First-principles data

an isolated slab with 6 metal-atom layers built from bulk P42/nmc HfO2 in the (110) orientation (planes indexed in a 3.6 × 3.6 × 5.2 Å lattice, (1×2) surface mesh, bare surfaces, constrained to retain its symmetry) was studied in HSE06 on r2SCAN+rVV10 geometries (remark: not checked against measurements), where its parent-crystal ΔE vs. bulk monoclinic (P21/c) equals 154.7 meV per cation.

the gas-phase dissociative electron attachment e⁻ + Ge(allyl)Cl3 → GeCl3⁻ + allyl was studied in PBE0-D3(BJ)//ωB97X-D3(BJ) (remark: not checked against measurements), where its thermodynamic threshold energy at 0 K equals -1.20 eV.

Substitutional silicon on the zirconium site paired with interstitial hydrogen (Si_Zr–H_i) in m-ZrO2 (charge +1, C1 symmetry, local vibrational mode: the 3rd highest of 6, mainly a stretch of O-Si) was studied in RPBE at r2SCAN's lattice (remark: its lab check passed, but had no case like this), where its harmonic frequency ω equals 916 cm-1.

The etch step (*O)3Si(OH) + HF(g) → (*O)3SiF + H2O(g) (HF replacing OH, with a neighbouring group of the surface as the proton's relay) on α-quartz SiO2(10-10) with 7.6 vicinal silanols per nm² (simulation cell of 1.31 nm²) was studied in transition-state theory on HSE06-D3(BJ)//r2SCAN+rVV10 with a ωB97M-V cluster correction (remark: r2SCAN+rVV10 missed its lab check on barriers; a higher saddle may lie on the way), where its log10(r/s⁻¹) for barrier crossing per vacant site from the gas at 1 Torr and 25 °C equals -16.0, its log10(r/s⁻¹) for barrier crossing per vacant site from the gas at 1 Torr and 250 °C equals -8.2, its log10(r/s⁻¹) for barrier crossing per vacant site from the gas at 1 Torr and 600 °C equals -4.1, its base-10 logarithm of the first-order rate constant in s⁻¹ for reaction of the adsorbed reactant at 25 °C equals -15.7, its base-10 logarithm of the first-order rate constant in s⁻¹ for reaction of the adsorbed reactant at 250 °C equals -3.7 and its base-10 logarithm of the first-order rate constant in s⁻¹ for reaction of the adsorbed reactant at 600 °C equals 2.7.

surface-bound PF on (001)-oriented, Mo/N-terminated beta-phase Mo2N was studied in RPBE//rev-vdW-DF2 (remark: the same calculation in rev-vdW-DF2 missed its lab check; some starts fell apart, so it may be short-lived), where its ΔE_form with HF, PH3 and H2 gases as the energy reference equals -2.10 eV.

The reaction AsH3(g) → AsH2* + H* (dissociative adsorption) at the two atoms of one dimer (bare Si and bare Si) on bare Si0.5Ge0.5(001)-2×1 surface, epitaxially strained to silicon (−2.0%) (A = 2.36 nm² per surface cell) was studied in rev-vdW-DF2//r2SCAN+rVV10 (remark: r2SCAN+rVV10 missed its lab check on barriers; one random arrangement of the alloy), where its activation barrier from the adsorbed state equals 0.73 eV, its relative energy of the transition state (zero = separated reactants) equals -0.16 eV and its activation energy of the reverse reaction equals 1.98 eV.

Within DFT-PBEsol, randomly placed interstitial O atoms in cubic Al [Fm-3m] (2.9 defects per 100 lattice sites) is found to have a minimum O–O nearest-neighbor distance of 2.70 angstrom, a minimum O–Al nearest-neighbor distance of 1.86 angstrom and a minimum Al–Al nearest-neighbor distance of 2.69 angstrom.

An O atom (neighbours Ga at 1.78 Å (which has 4 O), Ga at 1.95 Å (5 O), Ga at 1.96 Å (5 O)) in amorphous InGaZnO4 generated with a cooling rate of 270 K/ps (pristine structure from quench run 7) was studied in r2SCAN ΔSCF (remark: not checked against measurements; a learned potential made the glass), where its O 1s binding energy relative to the average for oxygen in the defect-free film equals -0.11 eV.